First-principles data

Within DFT-r2SCAN, ThMgSn [I4/mmm] is found to have a shortest Mg–Sn distance of 3.07 Å and a shortest Th–Sn distance of 3.24 Å.
Within DFT-r2SCAN, Fe3PdPt6 [P21/m] is found to have a shortest Fe–Pt distance of 2.61 Å, a Pt–Pt nearest-neighbor distance of 2.68 Å and a Pd–Pd nearest-neighbor distance of 2.74 Å.
SrPt2GeSi [P4/nmm] was studied in DFT-r2SCAN, where its shortest Pt–Si distance equals 2.43 Å, its shortest Pt–Ge distance equals 2.56 Å and its shortest Sr–Ge distance equals 3.29 Å.
Within DFT-r2SCAN, CaPd3 [Pm-3m] is found to have a shortest Ca–Pd distance of 2.89 Å.
Within r²SCAN+U, MnPdRuO6 [C2/c] is found to have a shortest Ru–O distance of 1.91 Å, a shortest Mn–O distance of 1.95 Å and a shortest Pd–O distance of 1.97 Å.
Within DFT-r2SCAN, PtAl3 [P21/m] is found to have a shortest Pt–Al distance of 2.54 Å.
Cr2Ni9Pd [P4/mmm] was studied in DFT-r2SCAN, where its shortest Cr–Ni distance equals 2.49 Å, its Ni–Ni nearest-neighbor distance equals 2.50 Å and its shortest Ni–Pd distance equals 2.52 Å.
Within DFT-r2SCAN, YScSi [I4/mmm] is found to have a shortest Sc–Si distance of 2.87 Å and a shortest Y–Si distance of 3.03 Å.
PH4I [P4/nmm] was studied in r²SCAN+rVV10, where its shortest P–H distance equals 1.41 Å and its shortest H–I distance equals 2.81 Å.
Within DFT-r2SCAN, La3Ni2Ga [P21/c] is found to have a shortest Ni–Ga distance of 2.42 Å and a shortest La–Ni distance of 2.72 Å.
Within r²SCAN+rVV10, K2InAsCl6 [R3] is found to have a shortest As–Cl distance of 2.46 Å, a shortest In–Cl distance of 2.88 Å and a shortest K–Cl distance of 3.12 Å.
Within r²SCAN+rVV10, C28H34 [P-1] is found to have a shortest C–H distance of 1.08 Å and a C–C nearest-neighbor distance of 1.39 Å.
Within r²SCAN+rVV10, C10H11Br2CuNO5S [P-1] is found to have a shortest H–O distance of 0.98 Å, a shortest H–C distance of 1.08 Å, a shortest C–O distance of 1.29 Å, a shortest N–C distance of 1.29 Å, a C–C nearest-neighbor distance of 1.37 Å and a shortest O–S distance of 1.44 Å.
Within r²SCAN+rVV10, Cs3Tm2BiTe6 [C2/m] is found to have a shortest Tm–Te distance of 3.07 Å, a shortest Bi–Te distance of 3.14 Å and a shortest Cs–Te distance of 3.73 Å.
Within DFT-r2SCAN, CaSc4Al5 [P4/mmm] is found to have a shortest Sc–Al distance of 2.91 Å and a shortest Ca–Al distance of 3.19 Å.
Within DFT-r2SCAN, La4RuRh2 [C2/m] is found to have a shortest La–Ru distance of 2.83 Å and a shortest La–Rh distance of 2.87 Å.
Ti2Fe3As2 [R3m] was studied in DFT-r2SCAN, where its shortest Ti–Fe distance equals 2.39 Å and its shortest Fe–As distance equals 2.40 Å.
Within DFT-r2SCAN, Ca2TaPt3Ge4 [P-4m2] is found to have a shortest Pt–Ge distance of 2.51 Å, a shortest Ta–Ge distance of 2.62 Å and a shortest Ca–Ge distance of 3.18 Å.
Within DFT-r2SCAN, Sr6CaMg2 [C2/m] is found to have a shortest Ca–Mg distance of 3.54 Å and a shortest Sr–Mg distance of 3.73 Å.
SrScPt2 [R-3m] was studied in DFT-r2SCAN, where its shortest Sc–Pt distance equals 2.69 Å and its shortest Sr–Pt distance equals 3.29 Å.
Within DFT-r2SCAN, Sc2TiNiIr2Al3 [Amm2] is found to have a shortest Ni–Al distance of 2.41 Å, a shortest Ti–Ir distance of 2.61 Å and a shortest Sc–Ir distance of 2.75 Å.
SrIr2Zn2B [P4/mmm] was studied in DFT-r2SCAN, where its shortest Ir–B distance equals 2.07 Å, its Zn–Zn nearest-neighbor distance equals 2.59 Å and its shortest Sr–B distance equals 2.89 Å.
Within DFT-r2SCAN, Rb2GaTe3O12 [R-3m] is found to have a shortest Te–O distance of 1.87 Å, a shortest Ga–O distance of 1.96 Å and a shortest Rb–O distance of 3.02 Å.
Within r²SCAN+rVV10, C7H11N3O2S [P-1] is found to have a shortest C–H distance of 1.08 Å, a shortest O–N distance of 1.24 Å, a shortest C–N distance of 1.34 Å and a shortest H–S distance of 1.35 Å.